Computed values

ZnCN2 (I-42d), interstitial N
functional: r2SCAN with HSE06 band edges
ZPL energy for electron capture by the 0 charge state: 2.77 eV
lattice relaxation energy for electron capture by the 0 charge state: 1.18 eV
⟨ħω⟩ (e⁻ capture, initial q = 0): 99 meV
lower limit on the Huang–Rhys factor for electron capture by a center of charge 0: 12.0
classical barrier height Eb for radiationless electron capture at defect charge 0: 0.53 eV
emission maximum assuming radiative electron capture by a center of charge 0: 1.59 eV

Ti2O(PO4)2 (P-1), O vacancy, lattice site 2i, frac. coords [0.13, 0.78, 0.98]
functional: r2SCAN with HSE06 band edges
zero-phonon energy for hole capture at a centre of charge 0: 2.67 eV
lattice relaxation energy for hole capture by the 0 charge state: 1.64 eV
luminescence peak if a centre of charge 0 captures a hole radiatively: 1.03 eV

Mg2HfO4 (C2/m), Mn substitutional on Hf
functional: r2SCAN with HSE06 band edges
remark: further charges may be stable
zero-phonon energy for hole capture at a centre of charge -1: 2.76 eV
lattice relaxation energy for hole capture by the -1 charge state: 1.25 eV
⟨ħω⟩ (h⁺ capture, initial q = -1): 56 meV
S (Huang–Rhys, lower bound) for h⁺ capture at q = -1: 22.3
classical activation energy for non-radiative capture of a hole by the defect with charge -1: 0.46 eV
luminescence peak if a centre of charge -1 captures a hole radiatively: 1.51 eV

B-Ta2O5 (C2/c), V on Ta's site
functional: DD-RSH-CAM
zero-phonon energy for hole capture at a centre of charge -2: 3.35 eV
lattice relaxation energy for hole capture by the -2 charge state: 1.36 eV
⟨ħω⟩ (h⁺ capture, initial q = -2): 84 meV
S (Huang–Rhys, lower bound) for h⁺ capture at q = -2: 16.2
classical activation energy for non-radiative capture of a hole by the defect with charge -2: 0.72 eV
luminescence peak if a centre of charge -2 captures a hole radiatively: 1.99 eV

Ba2Hf3O8 (C2/m), vanadium substitutional on Hf, Wyckoff position 4h (0, 0.26, 0.5)
functional: r2SCAN with HSE06 band edges
zero-phonon energy for hole capture at a centre of charge 0: 2.87 eV
lattice relaxation energy for hole capture by the 0 charge state: 1.27 eV
⟨ħω⟩ (h⁺ capture, initial q = 0): 66 meV
S (Huang–Rhys, lower bound) for h⁺ capture at q = 0: 19.1
classical activation energy for non-radiative capture of a hole by the defect with charge 0: 0.51 eV
luminescence peak if a centre of charge 0 captures a hole radiatively: 1.60 eV

Ba4O3 (P-43m), O vacancy
functional: r2SCAN+rVV10 with HSE06 band edges
remark: further charges may be stable
ZPL energy for electron capture by the 0 charge state: 0.25 eV
lattice relaxation energy for electron capture by the 0 charge state: 0.08 eV
emission maximum assuming radiative electron capture by a center of charge 0: 0.18 eV
emission linewidth at room temperature for electron capture by the 0 charge state: 0.15 eV

GaAs, Ta substitutional on Ga
functional: HSE06
ZPL energy for electron capture by the +1 charge state: 0.79 eV
lattice relaxation energy for electron capture by the +1 charge state: 0.11 eV
⟨ħω⟩ (e⁻ capture, initial q = +1): 27 meV
emission maximum assuming radiative electron capture by a center of charge +1: 0.69 eV
emission linewidth at room temperature for electron capture by the +1 charge state: 0.19 eV

monoclinic AlNbO4 (C2/m), interstitial Nb
functional: r2SCAN with HSE06 band edges
ZPL energy for electron capture by the +4 charge state: 2.61 eV
lattice relaxation energy for electron capture by the +4 charge state: 0.80 eV
⟨ħω⟩ (e⁻ capture, initial q = +4): 66 meV
emission maximum assuming radiative electron capture by a center of charge +4: 1.80 eV
emission linewidth at room temperature for electron capture by the +4 charge state: 0.58 eV

HfSnSi2O7 (C2), vanadium substitutional on Hf
functional: r2SCAN with HSE06 band edges
zero-phonon energy for hole capture at a centre of charge -2: 2.45 eV
lattice relaxation energy for hole capture by the -2 charge state: 1.08 eV
⟨ħω⟩ (h⁺ capture, initial q = -2): 75 meV
S (Huang–Rhys, lower bound) for h⁺ capture at q = -2: 14.5
classical activation energy for non-radiative capture of a hole by the defect with charge -2: 0.43 eV
luminescence peak if a centre of charge -2 captures a hole radiatively: 1.36 eV

α-quartz-type GaAsO4 (P3121), As on Ga's site
functional: r2SCAN with HSE06 band edges
remark: further charges may be stable
ZPL energy for electron capture by the +1 charge state: 3.09 eV
lattice relaxation energy for electron capture by the +1 charge state: 2.03 eV
⟨ħω⟩ (e⁻ capture, initial q = +1): 46 meV
classical barrier height Eb for radiationless electron capture at defect charge +1: 0.14 eV
emission maximum assuming radiative electron capture by a center of charge +1: 1.06 eV
emission linewidth at room temperature for electron capture by the +1 charge state: 0.85 eV

Rb2TbYO4 (P-3m1), V on Y's site
functional: r2SCAN with HSE06 band edges
zero-phonon energy for hole capture at a centre of charge 0: 2.82 eV
lattice relaxation energy for hole capture by the 0 charge state: 1.00 eV
⟨ħω⟩ (h⁺ capture, initial q = 0): 55 meV
S (Huang–Rhys, lower bound) for h⁺ capture at q = 0: 18.1
classical activation energy for non-radiative capture of a hole by the defect with charge 0: 0.83 eV
luminescence peak if a centre of charge 0 captures a hole radiatively: 1.82 eV

Y2Hf2O5Se2 (I4/mmm), Nb on Hf's site
functional: r2SCAN with HSE06 band edges
remark: further charges may be stable
zero-phonon energy for hole capture at a centre of charge 0: 1.64 eV
lattice relaxation energy for hole capture by the 0 charge state: 0.88 eV
⟨ħω⟩ (h⁺ capture, initial q = 0): 79 meV
S (Huang–Rhys, lower bound) for h⁺ capture at q = 0: 11.2
classical activation energy for non-radiative capture of a hole by the defect with charge 0: 0.16 eV
luminescence peak if a centre of charge 0 captures a hole radiatively: 0.76 eV